Simulation summary

RhCuAl₂ [Fm-3m], neutral Al vacancy, 32-atom cell
functional: r²SCAN+SOC
density of states within about 0.4 eV of the Fermi level: 0.350 states/eV per atom

LaCoZn [P31m]
functional: DFT-PBEsol
density of states within about 0.4 eV of the Fermi level: 0.783 states/eV per atom